optB88-vdW//rev-vdW-DF2 predicts that the reaction Mo(N(CH3)2)4(NH)* → Mo(HN(CH3)2)(N(CH3)2)3N* on Mo/N-terminated β-Mo2N(001) (remark: the same calculation in rev-vdW-DF2 missed its lab check) has an ETS − EIS, with the adsorbed reactant as initial state of 1.51 eV.
r2SCAN+rVV10//rev-vdW-DF2 predicts that SiH2N(CH3)2(ads) → SiHN(CH3)2(ads) + H(ads) on NiSi(111) with mixed Ni/Si termination (remark: the same calculation in rev-vdW-DF2 missed its lab check; the surface itself rearranges) has an ETS − EIS, with the adsorbed reactant as initial state of 0.54 eV.
optB88-vdW//rev-vdW-DF2 gives the reaction Ta(N(CH3)2)(NH3)* → Ta(N(CH3)2)* + NH3* on N-terminated ε-TaN(10-11) (remark: the same calculation in rev-vdW-DF2 missed its lab check) an ETS − EIS, with the adsorbed reactant as initial state of 0.76 eV.
RPBE//rev-vdW-DF2 predicts that the reaction AlCl4* → AlCl3* + Cl* on Al-terminated γ-TiAl(110) has an ETS − EIS, with the adsorbed reactant as initial state of 0.01 eV.
optB88-vdW//rev-vdW-DF2 gives loss of one H atom from adsorbed CHCC to the surface, forming CCC* and H*, on Si-terminated TaSi2(10-12) (remark: the same calculation in rev-vdW-DF2 missed its lab check; the surface itself rearranges) an ETS − EIS, with the adsorbed reactant as initial state of 1.28 eV.
optB88-vdW//rev-vdW-DF2 predicts that Rh(CH2CHCHCH2)* → Rh(CH2CHCHCH)* + H* on Rh(111) (remark: the same calculation in rev-vdW-DF2 missed its lab check) has an ETS − EIS, with the adsorbed reactant as initial state of 0.59 eV.
r2SCAN+rVV10//rev-vdW-DF2 predicts that the reaction Al(EtCp)Cl2* → Al(EtCp)Cl* + Cl* on Al/Ir-terminated IrAl(110) (remark: the same calculation in rev-vdW-DF2 missed its lab check) has an ETS − EIS, with the adsorbed reactant as initial state of 0.46 eV and a transition-state level on the energy profile, with the gas-phase reactant as zero of -3.16 eV.
rev-vdW-DF2 gives splitting of chemisorbed SiBr2Cl2 into adsorbed SiBr2Cl and a chlorine adatom on Si-terminated WSi2(112) with the tetragonal structure (remark: this method missed its lab check; a lower path, on which other bonds change too, may exist) an ETS − EIS, with the adsorbed reactant as initial state of 0.66 eV and a transition-state level on the energy profile, with the gas-phase reactant as zero of 0.17 eV.
r2SCAN+rVV10//rev-vdW-DF2 gives the reaction Ru(CH3C(O)CC(CH3)O)(acac)* → Ru(acac)* + CH3C(O)CC(CH3)O* on Al-terminated RuAl(100) (acac: acetylacetonate) (remark: the same calculation in rev-vdW-DF2 missed its lab check; the barrier may be far too high, as the path may not begin at the reactant's lowest pose) an ETS − EIS, with the adsorbed reactant as initial state of 2.68 eV.
RPBE//rev-vdW-DF2 gives the reaction CoCp(CO)* → Co(Cp)* + CO* on Co/Si-terminated CoSi(100) an ETS − EIS, with the adsorbed reactant as initial state of 0.36 eV.
r2SCAN+rVV10//rev-vdW-DF2 gives the reaction AlClI* → AlI* + Cl* on Al/Rh-terminated RhAl(110) (remark: the same calculation in rev-vdW-DF2 missed its lab check; a pose with a barely broken bond is lower; a lower path, on which other bonds change too, may exist) an ETS − EIS, with the adsorbed reactant as initial state of 0.57 eV.
rev-vdW-DF2 predicts that the reaction Cu(CH3)* → Cu* + CH3* on Al-terminated θ-CuAl2(001) (remark: this method missed its lab check; the saddle has no imaginary mode on a rigid slab) has an ETS − EIS, with the adsorbed reactant as initial state of 0.31 eV.